Within r2SCAN meta-GGA, the scheelite-type ThGeO$_{4}$ (001) surface is found to have a surface energy γ of 1.08 J/m².
Within r2SCAN+rVV10, the (100) surface of Cu2MgSnTe4 [I-4] is found to have a surface energy γ of 0.63 J/m².